Simulation summary

According to HSE, AgAl3 (P4/nmm) (remark: doubtful: it includes the strain energy of another functional's geometry) has a formation energy per atom of 0.01 eV per atom.